DFT results

Ti$_2$Ta$_4$Al$_7$ intermetallic (No. 166) by r2SCAN (remark: the magnetic order is undecided) -> largest atomic magnetic moment 0.40 Bohr magnetons, magnetisation μ$_{0M}$ 0.06 T, absolute DOS spin polarization at E$_F$ 1 %, energy gain of the FM state over the most stable alternative spin configuration 3 meV per magnetic atom
titanium copper antimonide (Ti$_5$CuSb$_3$) (No. 193) by r²SCAN+rVV10 -> incompressibility 133 GPa
calcium antimonide (Ca$_5$Sb$_3$) (No. 193) by r2SCAN (remark: the magnetic order is undecided) -> largest atomic magnetic moment 0.07 Bohr magnetons, magnetisation μ$_{0M}$ 0.04 T, absolute DOS spin polarization at E$_F$ 22 %
Y$_3$Cu$_2$Al$_7$ intermetallic (No. 166), (10$\bar{1}$4) surface by r2SCAN -> workfunction 3.4 eV
RbGe$_3$As$_3$ (No. 62) by HSE06 -> theoretical minimum direct energy gap 1.34 eV
Ti$_3$W intermetallic (No. 11), (001) surface by r2SCAN -> surface energy 1.7 J m-2
platinum aluminum germanide (Pt$_{11}$AlGe$_{24}$) (No. 10) by r2SCAN -> D$_{calc}$ 10.16 g/cc, energy relative to competing phases 64 meV per atom, energy of cohesion 4.70 eV atom⁻¹, DOS at E$_F$ 0.30 per eV per atom
rubidium gold selenide (RbAuSe) (No. 63) by r²SCAN+rVV10 -> shear modulus 8 GPa, E-modulus 21 GPa